## Hf0.5Zr0.5O2 with the monoclinic P21/c structure and dual cation substitution by Ba (3.12%) and W (3.12%), fully relaxed Hf15Zr15BaWO64 supercell, one special quasi-random structure
DFT-r2SCAN results
⟨ε^S⟩, static relative permittivity: 20.6
smallest eigenvalue of the static εr tensor at zero strain change: 16.7
intermediate principal static κ at fixed strain: 21.6
ε_max^S (static, largest principal value): 23.4

## polar orthorhombic (Pca21) ZrO2 with Ho on 12.5% of the cation sites and compensating vacancies on 3.12% of the O sites, stress-free, one quasi-random Zr28Ho4O62 cell
DFT-r2SCAN results
remark: a more distorted form of the stress-free polar phase is lower
⟨ε^S⟩, static relative permittivity: 25.9
static dielectric tensor component ε11 at fixed strain, with 1 along the long axis a: 21.1
b-axis static k value at fixed strain: 26.1
static dielectric constant parallel to the polarization axis c at constant strain: 30.6

## 8-formula-unit BaZrO3 perovskite supercell with 2 Sn substituted for Zr, one SQS supercell relaxed to zero stress, P4/mmm symmetry, apc ≤ bpc ≤ cpc, monodomain, fixed-strain response at T = 0 K
r2SCAN+rVV10 with PBEsol's Born charges and ε∞ results
remark: this method missed its lab check; its symmetry isn't settled
avg. static dielectric constant κ: 36.0
a-axis static dielectric constant: 34.8
b-axis static k value: 34.8
c-axis static κ: 38.3

## HfO2 with the monoclinic P21/c structure and dual cation substitution by Sr (6.25%) and Nb (12.5%), fully relaxed Hf26Nb4Sr2O64 supercell, one special quasi-random structure
r2SCAN+rVV10 results
⟨ε^S⟩, static relative permittivity: 19.3
smallest eigenvalue of the static εr tensor at zero strain change: 15.4
intermediate principal static κ at fixed strain: 20.6
ε_max^S (static, largest principal value): 21.9

## Lu-doped polar orthorhombic HfO2 (Pca2₁) with Lu on 6.25% of cation sites and charge-compensating vacancies on 1.56% of O sites, (111) film, +2% biaxial strain, one Hf30Lu2O63 SQS
DFT (LDA) results
remark: not checked against measurements
⟨ε^S⟩, static relative permittivity: 23.5
κ along the surface normal of the film (static, fixed strain): 22.2
average high-frequency dielectric constant ε∞: 5.08
static dielectric tensor component ε11 at fixed strain, with 1 along the long axis a: 20.2
b-axis static k value at fixed strain: 25.3
static dielectric constant parallel to the polarization axis c at constant strain: 25.1

## (Ga + Sb)-doped rutile TiO2 (16-f.u. cell, Ti sites substituted with 1 Ga and 1 Sb), most stable configuration found, relaxed to zero stress, Fmm2, undistorted rutile axes a ≤ b, single-domain at 0 K, fixed strain
DFT (LDA) results
remark: the same calculation in r2SCAN+rVV10 missed its lab check; functionals disagree over twofold along one direction; the cell is polar, so this may be a frozen ferroelectric's response; undoped rutile TiO2 comes out much too soft
avg. static dielectric constant κ: 206
a-axis static dielectric constant: 177
b-axis static k value: 177
c-axis static κ: 266

## Hf0.5Zr0.5O2 with the monoclinic P21/c structure and dual cation substitution by Al (9.38%) and V (9.38%), fully relaxed Hf13Zr13Al3V3O64 supercell, one special quasi-random structure
DFT (LDA) results
⟨ε^S⟩, static relative permittivity: 21.0
smallest eigenvalue of the static εr tensor at zero strain change: 16.3
intermediate principal static κ at fixed strain: 22.4
ε_max^S (static, largest principal value): 24.1

## ZrO2 with the monoclinic P21/c structure and dual cation substitution by Zn (6.25%) and Mo (6.25%), fully relaxed Zr28Zn2Mo2O64 supercell, one special quasi-random structure
r2SCAN+rVV10 results
⟨ε^S⟩, static relative permittivity: 21.9
smallest eigenvalue of the static εr tensor at zero strain change: 17.7
intermediate principal static κ at fixed strain: 23.5
ε_max^S (static, largest principal value): 24.7

## tetragonal P42/nmc Hf0.25Zr0.75O2 with Ga substituting 6.25% of the cation sites and charge-compensating vacancies on 1.56% of the O sites, fully relaxed Zr23Hf7Ga2O63 supercell, one special quasi-random structure
DFT-HSE06 results
remark: the same calculation in r2SCAN+rVV10 missed its lab check
⟨ε^S⟩, static relative permittivity: 54.3
smallest eigenvalue of the static εr tensor at zero strain change: 19.0
intermediate principal static κ at fixed strain: 56.3
ε_max^S (static, largest principal value): 87.7

## Mg-doped polar orthorhombic Hf0.25Zr0.75O2 (Pca2₁) with Mg on 3.12% of cation sites and charge-compensating vacancies on 1.56% of O sites, fully relaxed Zr24Hf7MgO63 supercell, one special quasi-random structure
DFT-HSE06 results
⟨ε^S⟩, static relative permittivity: 23.7
static dielectric tensor component ε11 at fixed strain, with 1 along the long axis a: 20.1
b-axis static k value at fixed strain: 25.2
static dielectric constant parallel to the polarization axis c at constant strain: 25.9

## ZrO2:Sc (12.5 cat%) in the monoclinic P21/c phase with compensating V_O on 3.12% of sites, in-plane cell vectors of the polar phase's (001) plane scaled by +2% biaxial strain, own orientation of lowest energy, one special quasi-random Zr28Sc4O62 cell
DFT-PBEsol results
remark: not checked against measurements
⟨ε^S⟩, static relative permittivity: 19.8
εzz(0) at fixed strain, z along the film normal, long and twofold axes perpendicular to z: 21.7
average high-frequency dielectric constant ε∞: 5.16
smallest eigenvalue of the static εr tensor at zero strain change: 17.2
intermediate principal static κ at fixed strain: 20.4
ε_max^S (static, largest principal value): 21.8

## ZrO2 with the monoclinic P21/c structure and dual cation substitution by Mg (6.25%) and W (6.25%), fully relaxed Zr28Mg2W2O64 supercell, one special quasi-random structure
DFT-r2SCAN results
⟨ε^S⟩, static relative permittivity: 21.2
smallest eigenvalue of the static εr tensor at zero strain change: 17.1
intermediate principal static κ at fixed strain: 22.4
ε_max^S (static, largest principal value): 24.0